{"formula": "amorphous Si3N4 with 4.3 NH2 and 4.3 NH per nm²", "case": "reaction N-H* + hexyne → N-(hexyne·H)* (hexyne = 3-hexyne), 1.16 nm² cell", "xc": "rev-vdW-DF2//r2SCAN+rVV10", "remark": "not checked against measurements; its edge-sharing tetrahedra may be unusually reactive; one patch of a glass that a learned potential made; the slab has a lower form", "final-state energy with products adsorbed, relative to reactants at infinite separation [eV]": -1.48}
{"formula": "amorphous Al2O3 with 7.2 OH per nm²", "case": "reaction MoCl5 → MoCl4* + Cl* at a full inhibitor layer of phenol (bound by phenol + OH* → C6H5O* + H2O; 3.6 per nm²), less one molecule per cell,, 1.11 nm² cell", "xc": "HSE06-D3(BJ)//r2SCAN+rVV10", "remark": "not checked against measurements; one patch of a glass that a learned potential made; the slab has a lower form", "final-state energy with products adsorbed, relative to reactants at infinite separation [eV]": -0.65}
{"formula": "reaction RuO(MeCp)* → Ru(MeCp)* + O* on Ru(0001)", "xc": "rev-vdW-DF2", "remark": "this method puts whole depositions too far uphill", "reaction energy for separately adsorbed reactants and products [eV]": -0.64}
{"formula": "SiHCH2CHCH2(ads) → SiCH2CHCH2(ads) + H(ads) on Ni-terminated δ-Ni2Si(100) (axes b < a < c)", "xc": "r2SCAN+rVV10//rev-vdW-DF2", "remark": "not checked against measurements", "reaction energy for separately adsorbed reactants and products [eV]": -0.15}
{"formula": "elementary step CH3O* → HCHO* + H* over the silicon-terminated (021) facet of C49-phase TiSi2 (axis convention a < c < b)", "xc": "RPBE//rev-vdW-DF2", "remark": "not checked against measurements; the surface itself rearranges", "reaction energy for separately adsorbed reactants and products [eV]": 0.57}
{"formula": "CHCHCCHC* dissociation into CHCCHC* and CH* on Co(0001)", "xc": "rev-vdW-DF2", "remark": "not checked against measurements", "reaction energy for separately adsorbed reactants and products [eV]": 0.11}
{"formula": "clean AlN(000-1)-2×2 with Al adatoms", "case": "reaction In(CH3)3(g) → In(CH3)2* + CH3* (dissociative adsorption; In(CH3)2 goes to the N rest atom and CH3 to the Al adatom) at an adatom and the nearest rest atom (bare Al and bare N), 1.00 nm² cell", "xc": "r2SCAN+rVV10", "remark": "not checked against measurements; other bonds change too", "reaction energy ΔE, separated reactants → product [eV]": -4.80}
{"formula": "reaction Al(iPr-amd)Cl* → Al(iPr-amd)* + Cl* on Al-terminated θ-CuAl2(001)", "case": "iPr-amd: N,N'-diisopropylacetamidinate", "xc": "optB88-vdW//rev-vdW-DF2", "remark": "this method puts whole depositions too far uphill", "reaction energy for separately adsorbed reactants and products [eV]": 0.49}
{"formula": "SiO2 in non-crystalline form", "case": "reaction Si-O + H2S → Si-SH + H-O of one molecule with one Si-O bond, site-averaged over 3 representative bonds", "xc": "r2SCAN+rVV10", "remark": "this method missed its lab check on reaction energies; a learned potential made the glass", "energy of reaction from the separated gas molecule and glass, negative when energetically favored [eV]": 1.44}
{"formula": "surface reaction C2H2_ads → CHC_ads + H_ads on Mo(110) with 10.7 × 10¹⁴ cm⁻² of preadsorbed O", "case": "lateral cell area: 1.12 nm²", "xc": "rev-vdW-DF2", "remark": "not checked against measurements; the layer rearranges into a lower form than its reference; the layer has a lower arrangement that the search missed", "reaction energy for separately adsorbed reactants and products [eV]": 0.65}
{"formula": "bare W(110)", "case": "reaction Hf(OiPr)4 → Hf(OiPr)3* + OiPr* (Hf(OiPr)4 = tetraisopropoxohafnium) at a full inhibitor layer of (dimethylamino)trimethylsilane (bound by SiMe3(NMe2) → SiC5H14N* + ½ H2; 2.0 per nm²), 1.48 nm² cell", "xc": "rev-vdW-DF2//r2SCAN+rVV10", "remark": "not checked against measurements; a product has no bond to the surface, and might desorb; the inhibitors move aside, over an unknown barrier", "final-state energy with products adsorbed, relative to reactants at infinite separation [eV]": 1.26}
{"formula": "clean Ge(001)-(2×1) apart from the reaction site", "case": "reaction GeH3* → GeH2* + H* (decomposition of an adsorbed fragment; the group's H moves to a surface Ge atom that is bonded to its site, and its Ge atom bonds to a surface Ge atom that is bonded to its site) at neighbouring atoms of two dimers in one row (Ge-GeH3 and Ge-H), lateral cell area of 2.56 nm²", "xc": "rev-vdW-DF2//r2SCAN+rVV10", "remark": "not checked against measurements; a state with two lone dangling bonds may have a lower, spin-polarized form", "energy of the products relative to the reactants [eV]": 0.21}
{"formula": "formation of adsorbed molybdenum and oxygen atoms from adsorbed MoO on silicon-terminated hexagonal MoSi2(10-11)", "xc": "rev-vdW-DF2", "remark": "this method puts whole depositions too far uphill", "reaction energy for separately adsorbed reactants and products [eV]": 0.44}
{"formula": "the reaction Ti(CH3CH(CH2)CH3)I3* + H* → TiI3* + CH3CH(CH3)CH3* on Al-terminated γ-TiAl(110)", "xc": "r2SCAN+rVV10//rev-vdW-DF2", "remark": "this method puts whole depositions too far uphill; the slab's lower magnetic state isn't used", "reaction energy for separately adsorbed reactants and products [eV]": -0.13}
{"formula": "non-crystalline SiCN hydrogenated to 39 at.% H (cell formula Si36N22C28H54)", "case": "reaction Si-H + H2O → Si-OH + H2 of one molecule with one Si-H bond, one representative site: d(Si–H) = 1.5 Å, attacked Si neighbors 1 H + 1 N + 2 C, leaving H neighbors 1 Si", "xc": "r2SCAN on r2SCAN+rVV10 geometries", "remark": "the same calculation in r2SCAN+rVV10 missed its lab check on reaction energies; the glass is a bond-switching model", "ΔEr (free gas + empty glass → reacted glass + free gaseous byproduct, < 0 if favorable) [eV]": -1.02}
{"formula": "OH-terminated amorphous TiO2 (4.1 OH nm⁻²)", "case": "reaction O-H* + MoCl5 → O-MoCl4* + HCl at a full inhibitor layer of aniline (bound by aniline + OH* → C6H6N* + H2O; 2.7 per nm²), slab cell with a surface area of 1.46 nm²", "xc": "optB88-vdW//r2SCAN+rVV10", "remark": "not checked against measurements; one patch of a glass that a learned potential made", "energy of the separated products relative to the separated reactants [eV]": -0.29}
{"formula": "Ir(111): cyclo[C(CH3)CH2CH2CH2CH2]* → cyclo[C(CH3)CH2CH2CH2CH]* + H*", "xc": "rev-vdW-DF2", "remark": "not checked against measurements", "reaction energy for separately adsorbed reactants and products [eV]": -0.42}
{"formula": "clean Ga-adatom GaN(000-1)-(2×2) surface", "case": "reaction H2O(g) → OH* + H* (dissociative adsorption; OH goes to the Ga adatom and H to the N rest atom) at an adatom and the nearest rest atom (bare Ga and bare N), lateral cell area of 1.05 nm²", "xc": "rev-vdW-DF2//r2SCAN+rVV10", "remark": "not checked against measurements", "reaction energy ΔE, separated reactants → product [eV]": -2.84}
{"formula": "the reaction CH3C(C)C* → CH2C(C)C* + H* on Ni(111)", "xc": "RPBE//rev-vdW-DF2", "remark": "not checked against measurements", "reaction energy for separately adsorbed reactants and products [eV]": 0.70}
{"formula": "CoSi2(111) surface reaction CH2CHCH2* → CH2CHCH* + H* (Si-terminated slab, 16.1 at./nm² of preadsorbed Si)", "case": "lateral cell area: 1.12 nm²", "xc": "r2SCAN+rVV10//rev-vdW-DF2", "remark": "not checked against measurements", "reaction energy for separately adsorbed reactants and products [eV]": 0.18}
{"formula": "Ta(NH)Cl5* dissociation to Ta(NH)Cl4* + Cl* over ε-TaN(10-11) with N termination", "xc": "optB88-vdW//rev-vdW-DF2", "remark": "this method puts whole depositions too far uphill; a bond is so stretched that an adsorbate may be little more than its pieces", "reaction energy for separately adsorbed reactants and products [eV]": -2.40}
{"formula": "elementary step cyclo[C(CH2CH3)CH2CH2CH2CH2]* → cyclo[C(CH2CH3)CH2CH2CH2CH]* + H* on the Al/Ir-terminated IrAl(110) surface", "xc": "rev-vdW-DF2", "remark": "not checked against measurements", "reaction energy for separately adsorbed reactants and products [eV]": -0.79}
{"formula": "*TiH(NH2)F → *Ti(NH2)F + *H on the N/Ti-terminated TiN(100) facet", "xc": "optB88-vdW//rev-vdW-DF2", "remark": "this method puts whole depositions too far uphill", "reaction energy for separately adsorbed reactants and products [eV]": 0.76}
{"formula": "reaction Al(N(CH3)2)(Cp)* → Al(N(CH3)2)* + (Cp)* on Al-terminated RuAl(100)", "xc": "RPBE//rev-vdW-DF2", "remark": "this method puts whole depositions too far uphill", "reaction energy for separately adsorbed reactants and products [eV]": -0.01}
{"formula": "fluorinated bixbyite In2O3(111), with 3.4 F per nm²", "case": "ligand transfer F* + Sn(acac)2 → acac* + SnF(acac), which hands acac to a top In atom (originally bonded to 3 O and 3 F), 1.78 nm² cell", "xc": "RPBE//r2SCAN+rVV10", "remark": "not checked against measurements; the product has a lower form", "net reaction energy including product desorption, relative to the separated reactants [eV]": 0.59, "ΔE_des of the gaseous product [eV]": -0.32}
{"formula": "the reaction cyclo[CH2CH2CHCHCH2CHCHCH]* → cyclo[CCH2CH2CHCHCH2CHCH]* + H* on Rh(211)", "xc": "rev-vdW-DF2", "remark": "not checked against measurements", "reaction energy for separately adsorbed reactants and products [eV]": -0.28}
{"formula": "elementary step cyclo[CH(O)CH2CH2CHCHCH2CH2CH]* + O* -> cyclo[C(O)CH2CH2CHCHCH2CH2CH]* + OH* on the Cu(111) surface", "xc": "r2SCAN+rVV10//rev-vdW-DF2", "remark": "not checked against measurements", "reaction energy for separately adsorbed reactants and products [eV]": -0.91}
{"formula": "otherwise Cl-terminated Si(001)-(2×1) with rebonded SB steps", "case": "reaction Br* + H* → HBr(g) (recombinative desorption) at two neighbouring rebonded atoms at a step's foot (Si-Br and Si-H), lateral cell area of 4.73 nm²", "xc": "RPBE//r2SCAN+rVV10", "remark": "not checked against measurements", "reaction energy with products at infinite separation [eV]": 2.73, "reaction energy ΔE before by-product desorption, products adsorbed [eV]": 2.62, "energy of desorption of the gaseous product [eV]": 0.11}
{"formula": "dissociation step *CH3NC(CH3)NCH2 → *CH3CNCH2 + *CH3N on the (111) facet of NiSi terminated by both Ni and Si", "xc": "rev-vdW-DF2", "remark": "not checked against measurements", "reaction energy for separately adsorbed reactants and products [eV]": -0.27}
{"formula": "the reaction CH2NH* → CH2* + NH* on Al/Ni-terminated NiAl(110)", "xc": "r2SCAN+rVV10//rev-vdW-DF2", "remark": "not checked against measurements", "reaction energy for separately adsorbed reactants and products [eV]": -0.19}
{"formula": "OH-terminated amorphous HfO2 (6.7 OH nm⁻²)", "case": "reaction HfCl4 → HfCl3* + Cl* at a full inhibitor layer of hexanethiol (bound by HexSH + OH* → C6H13S* + H2O; 4.2 per nm²), less one molecule per cell,, slab cell with a surface area of 1.19 nm²", "xc": "ωB97M-V//r2SCAN+rVV10", "remark": "not checked against measurements; one patch of a glass that a learned potential made", "final-state energy with products adsorbed, relative to reactants at infinite separation [eV]": -1.54}
{"formula": "bare a-InGaZnO4 slab", "case": "etch step HCl(g) → Cl (on 2 Zn) + H (on 1 O) (HCl splitting its H-Cl bond, starting over In and O), A = 1.16 nm² per surface cell", "xc": "HSE06-D3(BJ)//r2SCAN+rVV10", "remark": "not checked against measurements; one patch of a glass that a learned potential made", "ΔE_rxn (separated reactants → product) [eV]": -2.63}